Crystal & Space group & Case & Method & Result \\
\hline
rhombohedral Al$_{4}$Zr$_{2}$C$_{5}$ & #166 & -1.5% (10$\bar{1}$0) biaxial strain & vdW-DF2 & DOS within ~0.4 eV of E$_{F}$ 0.165 states/eV per atom \\
hexagonal NbNi$_{2}$ & #194 & - & SCAN+rVV10 & DOS within ~0.4 eV of E$_{F}$ 1.285 states/eV per atom \\
SSe4TeZn6 & C2/m & - & r2SCAN & DOS within ~0.4 eV of E$_{F}$ 0.297 states/eV per atom \\
trigonal ordered Zr$_{0.2}$Ti$_{0.8}$Se$_{2}$ & #164 & under an applied pressure of 3 GPa & OFR2 & DOS within ~0.4 eV of E$_{F}$ 0.330 states/eV per atom \\
orthorhombic CaPd$_{5}$AlGa & #42 & - & OFR2 & DOS within ~0.4 eV of E$_{F}$ 0.340 states/eV per atom \\
orthorhombic W$_{2}$IrRh$_{3}$Al$_{2}$ & #42 & - & OFR2 & DOS within ~0.4 eV of E$_{F}$ 0.346 states/eV per atom \\
Ga5Al3Bi8 & Amm2 & on the lattice of Ga5Al3Sb8 & optPBE-vdW & DOS within ~0.4 eV of E$_{F}$ 0.062 states/eV per atom \\
tetragonal Ta$_{8}$Ru$_{3}$Cu$_{5}$ & #99 & - & OFR2 & DOS within ~0.4 eV of E$_{F}$ 0.546 states/eV per atom \\
tetragonal Sr$_{4}$WSnO$_{8}$ & #123 & uniaxially strained by +4.5% along [100] & LDA & DOS within ~0.4 eV of E$_{F}$ 0.243 states/eV per atom \\
trigonal Ti$_{2}$Si$_{2}$MoC$_{5}$ & #156 & P3m1 ordered phase, 12% dissimilar pairs & r2SCAN & DOS within ~0.4 eV of E$_{F}$ 0.299 states/eV per atom; total energy with respect to the P3m1 configuration with 25% unlike-atom pairs 13.86 meV atom⁻¹ \\
monoclinic Zr$_{4}$Pt$_{4}$SiGe$_{3}$ & #6 & - & AM05 & DOS within ~0.4 eV of E$_{F}$ 0.297 states/eV per atom \\
orthorhombic MgAgCd$_{2}$Te$_{4}$ & #40 & - & HSE06 & DOS within ~0.4 eV of E$_{F}$ 0.420 states/eV per atom \\